Computed values

Within RPBE//r²SCAN+rVV10, the reaction O(g) → O(surface) on O-covered Ru(10-10) at a coverage of 4.4 O atoms/nm², starting from the clean surface (0.92 nm² cell) (remark: r2SCAN+rVV10 missed its lab check; r2SCAN+rVV10's magnetism here may be an artefact) is found to have a mean reaction energy (from zero up to this coverage) of -5.32 eV.
HF-induced Si–C bond rupture in Si(OH)3-CH2SiH3 (a molecular model of SiC or SiCO) in aqueous media (3 further explicit waters, etchant at 1 mol/L, dissociative path) was studied in LC-ωPBE-D3(BJ)/SMD//B3LYP-D4 (remark: this method missed its lab check), where its Gibbs energy barrier at 25 °C (largest rise from the reactants or any minimum reached first) equals 157.5 kJ/mol and its log10 of the Eyring rate per bond in s⁻¹ (25 °C, 1 mol/L of etchant) equals -14.8.
An O atom (bonded to 1 In, 1 Ga and 2 Zn; 2.91 Å from the defect) at an O vacancy holding one H (charge +1; as H on metal; the missing O was bonded to 1 Ga and 2 Zn; nearest metals Ga at 1.8 Å, Zn at 2.1 Å, Zn at 2.8 Å, In at 3.1 Å and Ga at 3.7 Å) in low-density a-InGaZnO4 (ρ = 4.75 g/cm³) was studied in DFT (r2SCAN) (remark: such values missed their lab check; a learned potential made the glass), where its quadrupole coupling C_Q of ¹⁷O equals 1.56 MHz and its field-gradient asymmetry η equals 0.20.
Within r²SCAN+rVV10, a C atom (bonded to H and 2 C, and to Mo of the surface) of intact adsorbed (benzene)(1,3-cyclohexadiene)ruthenium on Mo(110), with half a layer of O in threefold hollows (2×1) (coverage 0.89 per nm²) (remark: partly dissociated, with a bond stretched by over 18%; at best metastable, as a reacted form is lower) is found to have a bond length C-H of 1.09 Å, a shortest bond length C-C of 1.45 Å, a longest bond length C-C of 1.46 Å, a bond length C-Mo (to the surface) of 2.44 Å and a height above the adsorbate-free surface's top heavy atom of 1.2 Å.
Within r²SCAN+rVV10//rev-vdW-DF2, the reaction Ni(EtCp)* → Ni* + (EtCp)* on Si-terminated NiSi2(111) (remark: this method puts whole depositions too far uphill) is found to have a reaction energy (each species adsorbed separately) of 0.36 eV.
Within LAK + Boltzmann transport with a constant mean free path, LaRh3Si2 (space group P6/mmm) (r2SCAN structure) (remark: the same calculation in r2SCAN missed its lab check; so anisotropic that a polycrystal's value can lie far from the mean) is found to have an ordinary weak-field Hall coefficient at 295 K (negative if electron-like) (field along a) of 3.13 ×10⁻¹⁰ m³/C, an ordinary weak-field Hall coefficient at 295 K (negative if electron-like) (field along c) of -12.1 ×10⁻¹⁰ m³/C and an ordinary weak-field Hall coefficient at 295 K (negative if electron-like) (averaged over directions) of -1.94 ×10⁻¹⁰ m³/C.
HF adsorbed on Co(0001) precovered with 1 ML H in fcc hollows (coverage 1.19 per nm², intact) was studied in r²SCAN+rVV10, where its net Bader charge on the adsorbate equals -0.04 e, its work function change on adsorption equals 0.79 eV and its magnitude of the adsorbate's Hirshfeld spin moment equals 0.00 μB.
Within DFT (r2SCAN), Mg at the coincidence interface of Mo(110) with β-Si3N4(0001) (most stable site, one solute atom per 1.05 nm², matched at 15:2 surface cells, rotated by 19.5°, Si3N4 strained by 3.6% and 1.5%) (remark: an idealized interface, with no sites tried inside the Si3N4) is found to have a shortest Mg-N distance from the solute of 2.13 Å, a shortest Mg-Mo distance from the solute of 2.67 Å, a shortest Mg-Si distance from the solute of 2.70 Å, a Bader charge of the Mg solute of 1.66 e and a Voronoi volume of the Mg solute of 15.1 Å³.
Within HSE06 on r²SCAN geometries, an O atom (bonded to 2 In, 1 Ga and 1 Zn; 2.81 Å from the defect) at an O vacancy holding two H (charge 0; as two H on metals; the missing O was bonded to 1 In, 1 Ga and 2 Zn; nearest metals Ga at 1.9 Å, Zn at 2.1 Å, Zn at 2.1 Å, In at 2.4 Å and Zn at 3.3 Å) in non-crystalline In–Ga–Zn oxide with [In]:[Ga]:[Zn] = 2:1:3 (remark: such values missed their lab check; a learned potential made the glass) is found to have a quadrupole coupling C_Q of ¹⁷O of 3.20 MHz.
The Mo impurity on the (111) surface of Cu (space group Fm-3m) (unreconstructed, with the A step (close-packed, with a square microfacet), on the vicinal (557) surface with terraces 12.4 Å wide, one Mo per 7.6 Å of step, with Mo as an adatom on the terrace, in an hcp hollow) was studied in DFT (PBEsol) (remark: not checked against measurements; on a coarse k-mesh), where its energy above its best site as an adatom on the terrace equals 0.02 eV.
Within rev-vdW-DF2, SiCl2CH2CHCH2 adsorbed on NiSi(111) exposing both Ni and Si atoms (remark: this method missed its lab check) is found to have a formation energy (against CH4(g), SiH4(g), HCl(g) and H2(g)) of -1.01 eV.
the isolated neutral N–Tl diatomic system (lowest electronic state found, head-on collision, by centre-of-mass energy) was studied in scalar-relativistic Hartree-Fock (remark: not checked against measurements), where its distance of closest approach (at 300 eV) equals 0.695 Å, its distance of closest approach (at 1000 eV) equals 0.4837 Å and its distance of closest approach (at 3000 eV) equals 0.323 Å.
Within PBEsol on HSE06 geometries, Zr on Si's site in β-Si3N4 (space group P63/m) (charge -1, spin 1/2, about Cs symmetry, nucleus: Si with 4 N at 1.66 to 1.77 Å, 2.94 Å from the atom with the most spin) (remark: the isotropic part lacks core polarization) is found to have an isotropic ²⁹Si hyperfine coupling a of -28.7 MHz and an axial ²⁹Si hyperfine coupling b (A∥ = a + 2b) of -0.96 MHz.
A fluorine–fluorine defect pair (F_N–F_N) in GaN (charge +2, C1 symmetry, local vibrational mode: the highest of 2, in a phonon gap) was studied in HSE06 at r²SCAN's lattice (remark: its lab check passed, but had no case like this), where its harmonic wavenumber equals 372 cm-1.
Y2ReC2 (space group Pnma) (r2SCAN structure, axes b < a < c) was studied in PBEsol + Boltzmann transport with a constant mean free path (remark: the same calculation in r2SCAN missed its lab check; the mean Hall coefficient's sign depends on the scattering that is assumed), where its ordinary weak-field Hall coefficient at 295 K (negative if electron-like) (field along a) equals -6.02 ×10⁻¹⁰ m³/C, its ordinary weak-field Hall coefficient at 295 K (negative if electron-like) (field along b) equals 13.8 ×10⁻¹⁰ m³/C, its ordinary weak-field Hall coefficient at 295 K (negative if electron-like) (field along c) equals -7.34 ×10⁻¹⁰ m³/C and its ordinary weak-field Hall coefficient at 295 K (negative if electron-like) (averaged over directions) equals 0.158 ×10⁻¹⁰ m³/C.
the gas-phase pre-insertion complex of IrF6 and SiCl2 leading to Ir(SiCl2F)F5 (quartet) was studied in r²SCAN-D4//ωB97X-D3(BJ) (remark: not checked against measurements; strong spin-orbit coupling is left out), where its enthalpy at 298 K relative to the separated reactants equals -185.8 kJ/mol.
polar orthorhombic ZrO2 (space group 29) with a cation-site Sn fraction of 18.8% (stress-free, one quasi-random Zr26Sn6O64 cell, lowest unconstrained path found for polarization reversal in 32 formula units) was studied in HSE06 on r²SCAN+rVV10 geometries, where its theoretical band gap (at the transition state) equals 5.39 eV.
a 2-atom Sb cluster on bare α-Al2O3(0001) (lowest heaped or upright form) was studied in r²SCAN+rVV10 (remark: the heaped form may be barely stable, or a saddle), where its shortest Sb-Sb distance within the cluster equals 2.46 Å, its shortest distance to a surface Al atom equals 2.88 Å, its net Bader charge on the cluster equals 0.03 e, its net Hirshfeld spin moment on the cluster equals 0.0 μB and its adhesion energy against the free cluster frozen in this shape (positive if bound) equals 0.48 eV.
Within RPBE on rescaled PBEsol geometries, a free-standing 0.86 nm diameter [100] nanowire of Pt (space group Fm-3m) (15 atoms per repeat) is found to have a largest atomic magnetic moment of 0.22 μB, a lowest atomic magnetic moment (negative if opposed to the largest) of 0.04 μB and a net sum of the atomic magnetic moments (per 15-atom cell) of 1.77 μB.
Within r²SCAN ΔSCF on HSE06 geometries, an O atom (bonded to 2 Si at 1.62 to 1.63 Å with an angle of 128°; 5.8 Å into the amorphous SiO2 from the interface) in a stack of model 2 of the SiO2/Si3N4 interface (remark: atoms' shifts narrowly missed their lab check; one small model of the interface) is found to have a core-level O 1s binding-energy shift (relative to the mean line inside the amorphous SiO2) of -0.14 eV.
Within rev-vdW-DF2 on r²SCAN+rVV10 geometries, the reaction Si-C + H2 → Si-H + H-C of one molecule with one Si-C bond in non-crystalline SiBCN with 8 atom % H (represented by Si28B24N54C8H10) (mean over 3 typical bonds) (remark: barely checked against measurements; the glass is a bond-switching model; this glass's gap and easiest reactions may be those of defects; probably about 0.2 eV too low, to judge by coupled cluster on molecules; many such bonds gave no path) is found to have a transition-state energy (relative to the free gas and the empty glass) of 2.99 eV and an activation barrier (from the molecule's lowest state beside the bond) of 1.53 eV.
An inhibitor layer of chlorotrimethylsilane (bound by SiMe3Cl + H* → SiC3H9* + HCl) on methylated amorphous SiO2 (a model of SiOCH), with 2.8 Si-CH3 and 1.4 OH per nm² (1.45 nm² cell) was studied in r²SCAN+rVV10 (remark: this method missed its lab check on layers' densities and losses; another form might fill its gaps; one patch of a glass that a learned potential made; the slab may have a lower form; this layer may not form), where its saturation coverage (until sites run out or further molecules gain over 0.5 eV less than the first) equals 0.7 molecules per nm².
Within ωB97M-V//ωB97X-D3(BJ), the gas-phase ion-pair formation e⁻ + HCO → CO⁺ + H⁻ + e⁻ (remark: not checked against measurements) is found to have a thermochemical threshold energy at 0 K of 14.07 eV.
Within r²SCAN+rVV10, the reaction Si-H* + GaMe3 → Si-GaMe2* + CH4 (ligand exchange on a hydrogen-ended surface) on H-passivated Si(100)-(2×1), each dimer atom bonded to one H (1.18 nm² cell) is found to have a zero-point correction to the activation barrier (from the adsorbed state) of -0.02 eV, a zero-point correction to the transition-state energy (relative to the separated reactants) of 0.02 eV, a zero-point correction to the adsorption energy before reaction of 0.04 eV and a zero-point correction to the reaction energy (from the separated reactants to the separated products) of 0.08 eV.